Calculated properties

ordered Cd0.2Zn0.8Se0.2Te0.8 in R3m / HSE / lattice constant a: 4.338 Å / lattice constant c: 53.39 Å / density: 5.514 g/cm³ / mean distance to the nearest neighbour: 2.624 Å / shortest distance from Se to its first shell of neighbours: 2.471 Å / longest distance from Se to its first shell of neighbours: 2.597 Å